With HSE06 (partly with r2SCAN force constants) + T-matrix and Boltzmann transport, we obtain for $\mathrm{Ar_{i}}$ in diamond cubic elemental silicon (space group Fd$\bar{3}$m, no. 227) (neutral, defect concentration 1 × 10²⁰ cm⁻³) (remark: the same calculation in r2SCAN missed its lab check) a lattice thermal conductivity κ$_L$ at 300 K with the defect modeled as a massless force-constant perturbation of 116 W/(m·K).

With DFT (PBEsol), we obtain for the band of the Hf-Cl stretch of Cl bonded to Hf (mixed with the torsion of OH bonded to Si; one mode per cell) at the reacting site before the step O-H* + O-HfCl3* → (O)2HfCl2* + HCl (earlier: HfCl4 binds at O-H and loses Cl as HCl) on amorphous SiO$_2$ with 4.1 OH/nm² (1.5 nm² supercell) (remark: not checked against measurements; one small patch, and a learned potential made the glass; less sure, as it couples to atoms that were held; rough, from few k-points) an IR intensity per cell summed over both in-plane directions of 59 km/mol.